Task: estimate the DFT-PBEsol result for a neutral Mn-on-Ti antisite defect in ordered MnZr0.5Ti0.5O3 (space group R3) (supercell of 40 atoms).
Answer: total spin magnetic moment of the cell 3 Bohr magnetons and highest spin magnetic moment among all atomic sites 3.945 Bohr magnetons

Task: estimate the optB86b-vdW result for C substituting for N (site 1 of 2) in β-Si3N4 (1 in every 16 substituted) (remark: doubtful).
Answer: total spin magnetic moment of the cell 0.999 Bohr magnetons

Task: estimate the DFT (LDA) result for Ge substituting for Al in cubic AlN (space group F-43m) (1 in every 27 substituted) (remark: doubtful).
Answer: total spin magnetic moment of the cell 0.066 Bohr magnetons and highest spin magnetic moment among all atomic sites 0.000 Bohr magnetons

Task: estimate the revPBE result for a neutral vacant W site (site 2 of 3) in ordered W0.75Mo0.25O3 (space group P4mm) (supercell of 32 atoms).
Answer: total spin magnetic moment of the cell 1.907 Bohr magnetons and highest spin magnetic moment among all atomic sites 0.312 Bohr magnetons

Task: estimate the DFT-r2SCAN result for a neutral vacant Al site (site 1 of 3) in Al6P5N (space group P31m) (supercell of 36 atoms) (remark: doubtful: the moment doesn't fit the electron count, so bands are partly filled on this k-mesh).
Answer: total spin magnetic moment of the cell 2.741 Bohr magnetons and highest spin magnetic moment among all atomic sites 0.303 Bohr magnetons

Task: estimate the DFT-r2SCAN result for C substituting for N in NaNO2 (space group Imm2) (dopant: C, 12.5%).
Answer: total spin magnetic moment of the cell 1 Bohr magnetons and highest spin magnetic moment among all atomic sites 0.297 Bohr magnetons

Task: estimate the mBJ result for a neutral vacant Si site (site 2 of 2) in ordered Sn0.25Ge0.25Si0.5O2 (space group Cmm2) (supercell of 24 atoms).
Answer: total spin magnetic moment of the cell 4 Bohr magnetons and highest spin magnetic moment among all atomic sites 0.775 Bohr magnetons

Q: What does DFT-PBE give for a neutral vacant Ge site (site 4 of 4) in ordered Ge0.8Si0.2 (space group C2/m) (supercell of 30 atoms) (remark: doubtful)?
A: The total spin magnetic moment of the cell is 0.001 Bohr magnetons.